Computed values

We ran r²SCAN on YAgTeS (Cmm2) and found that its mean distance from Te to its 5 nearest neighbours is 2.981 Å.